{"formula": "monoclinic phosphorus oxynitride", "sg": "Cc, monoclinic", "xc": "HSE06", "calculated band gap [eV]": 6.71}
{"formula": "LiBaAsP6", "sg": "P21/m", "xc": "an optimally tuned hybrid with spin-orbit coupling", "calculated band gap [eV]": 2.53}
{"formula": "monoclinic La₅S₈I₁₅", "sg": "Cm, monoclinic", "xc": "r2SCAN", "formation energy [eV/atom]": -1.25}
{"formula": "α-lithium iodate", "xc": "r2SCAN+D4", "net magnetic moment [μB/atom]": 0.00}
{"formula": "monoclinic Cs₂FeH₅", "sg": "C2/m, monoclinic", "xc": "HSE06", "calculated least direct gap [eV]": 2.57}
{"formula": "Fr2AgTaS4", "sg": "C2", "xc": "r2SCAN+rVV10", "net magnetic moment [μB/atom]": 0.00}
{"formula": "Mn2F5", "sg": "Immm", "xc": "r2SCAN+U", "formation energy [eV/atom]": -2.81}
{"formula": "NiTeO3", "sg": "Pnma", "xc": "r2SCAN", "formation energy [eV/atom]": -1.09}
{"formula": "cubic manganese(II) fluoride", "sg": "Fd3̄m, cubic", "xc": "r2SCAN+U", "spin polarisation of a current along its best direction [%]": 0.0, "largest altermagnetic splitting [eV]": 0.00, "mean altermagnetic splitting [eV]": 0.000}
{"formula": "LiBF4", "sg": "I41/amd", "xc": "a fit to the RPA's screening (on r2SCAN's bands)", "inverse range of the screening [Å⁻¹]": 1.55}
{"formula": "trigonal PdRhTe₂", "sg": "P3̄m1, trigonal", "xc": "r2SCAN+rVV10", "formation energy [eV/atom]": -0.37}
{"formula": "Ta2V3B4", "sg": "Immm", "xc": "r2SCAN", "density [g/cm³]": 9.75, "energy above competing phases [meV/atom]": 80, "cohesive energy [eV/atom]": 6.86, "states at Fermi level [per eV per atom]": 0.24}